{"formula": "indium gallium zinc oxide (ZnInGaO4)", "sg": "R3m, no. 160", "case": "interstitial N atom", "xc": "r²SCAN", "remark": "the spin is unsure; a lower state may be missing", "no. of unpaired e⁻ (charge +3)": 0.0, "no. of unpaired e⁻ (charge +2)": 1, "no. of unpaired e⁻ (charge +1)": 2, "no. of unpaired e⁻ (charge 0)": 1, "m_loc(N), q = +2, PAW-sphere projection [μB]": 0.51, "m_loc(N), q = +1, PAW-sphere projection [μB]": 0.87}